Task: estimate the HSE result for Ge5Si7C4 in Pm (remark: doubtful).
Answer: computed smallest valence-to-conduction band gap at the same k-point 0.456 eV

Q: What does GGA-PBEsol give for Hf4MoN4 in I4/m, No. 87?
A: The lowest zone-centre optic mode frequency (negative when imaginary) is 123.4 cm-1.

Task: estimate the TM result for Pb3CdSe4 in I4/mmm, No. 139.
Answer: E_form -0.52 eV per atom

Task: estimate the LDA result for Sr2Nb3O8 in C2/m, No. 12 (remark: doubtful: a missing or small moment may come from starting with too little spin, or none).
Answer: DOS within ~0.4 eV of E_F 0.313 states/eV per atom

Q: What does PBEsol+SOC give for UCuGa in P-62m?
A: The net magnetic moment μ is 0.75 μB/atom.

Q: What does GGA-PBEsol give for Sr3As2 in P-3m1, No. 164?
A: The hole effective mass m_h* harmonically averaged over directions is 0.256 mₑ.

Q: What does LDA give for Ca4Co3Ir3Pb2 in R-3m, No. 166 (biaxially strained by +3% in the (0001) plane)?
A: The net magnetic moment μ is 0.31 μB/atom.

Task: estimate the r²SCAN result for La3Rh4Ga4 in Immm, No. 71.
Answer: cell volume per atom 20.9 Å^3/atom